HSE06 gives a Hf atom (bonded to 6 O at 1.95 to 2.48 Å; 0.8 Å into the amorphous SiO2 from the SiO2/Hf0.5Zr0.5O2 interface nearest the channel's lower face) in a stack of film of Hf₀.₅Zr₀.₅O₂ on SiO₂-covered Si(001) (remark: one small model of the interface) an IAO atomic charge of hafnium in the electronic ground state of 1.65 e.
HSE06 on HSE06+D3(BJ) geometries predicts that a Hf atom (bonded to 8 O at 2.06 to 2.30 Å; 5.7 Å into the amorphous HfO2 from the interface) in a stack of non-crystalline HfO₂ on top of a single WS₂ monolayer (remark: one small model of the interface) has an IAO atomic charge of hafnium in the electronic ground state of 1.53 e.
HSE06 on HSE06+D3(BJ) geometries gives a Hf atom (bonded to 6 O at 1.93 to 2.26 Å; 6.6 Å into the amorphous HfO2 from the interface) in a stack of amorphous HfO2 on monolayer MoS2 (remark: one small model of the interface) an IAO atomic charge of hafnium in the electronic ground state of 1.54 e.
HSE06 predicts that a Hf atom (bonded to 6 O at 1.96 to 2.47 Å; 3.4 Å from the defect's centre; 1.0 Å into the amorphous HfO2 from the interface) at an O vacancy with added NH (charge +2; 1.3 Å into the amorphous In2O3 from the interface) in a stack of amorphous In₂O₃ with an amorphous HfO₂ overlayer (remark: one small model of the interface; includes a wider rearrangement of the stack) has an IAO atomic charge of hafnium in the electronic ground state of 1.56 e.
HSE06 gives a Hf atom (bonded to 7 O at 1.99 to 2.50 Å; 5.3 Å into the amorphous HfO2 from the interface) in a stack of amorphous InGaZnO₄ with an amorphous HfO₂ overlayer (remark: one small model of the interface) an IAO atomic charge of hafnium in the electronic ground state of 1.52 e.
HSE06 predicts that a Hf atom (bonded to 6 O at 1.99 to 2.17 Å; 5.8 Å into the amorphous HfO2 from the interface) in a stack of HfO₂ on indium-terminated (001) InP (remark: one small model of the interface) has an IAO atomic charge of hafnium in the electronic ground state of 1.50 e.
HSE06 gives a Hf atom (bonded to 7 O at 2.04 to 2.25 Å; 6.2 Å into the monoclinic HfO2 from the interface) in a stack of monoclinic-phase (001) HfO₂ on top of a-SiO₂ (remark: one small model of the interface) an IAO atomic charge of hafnium in the electronic ground state of 1.55 e.
HSE06 gives a Hf atom (bonded to 7 O at 2.05 to 2.31 Å; 0.5 Å into the amorphous HfO2 from the interface) in a stack of amorphous InGaZn₄O₇ with an amorphous HfO₂ overlayer (remark: one small model of the interface) an IAO atomic charge of hafnium in the electronic ground state of 1.52 e.
HSE06 gives a Hf atom (bonded to 5 O at 1.96 to 2.09 Å; 1.0 Å into the amorphous HfO2 from the interface) in a stack of amorphous Al₂O₃ with an amorphous HfO₂ overlayer (remark: one small model of the interface) an IAO atomic charge of hafnium in the electronic ground state of 1.63 e.
HSE06 on HSE06+D3(BJ) geometries predicts that a Hf atom (bonded to 5 O at 2.00 to 2.08 Å and 1 Se at 3.15 Å; 1.6 Å into the amorphous HfO2 from the interface) in a stack of amorphous HfO2 on monolayer WSe2 (remark: one small model of the interface) has an IAO atomic charge of hafnium in the electronic ground state of 1.49 e.